First-principles data

a-InGaZnO₄ at a low density of 4.75 g/cm³, In atom (bonded to 5 O; 3.60 Å from the defect) at interstitial H (charge +1; as a hydroxyl; nearest metals In at 2.7 Å, In at 2.8 Å, Zn at 2.9 Å, In at 3.2 Å and In at 3.6 Å) by r²SCAN (remark: not checked against measurements; a learned potential made the glass; includes a lasting rearrangement of the glass; without the cell's charged background, about 0.2 eV higher per unit of positive charge; with the core hole its sign may differ) -> ΔEB(In 1s, initial state) with respect to the pristine-film In average 0.07 eV, initial-state contribution to the In 1s binding energy shift, referenced to the same atom with no defect present 0.14 eV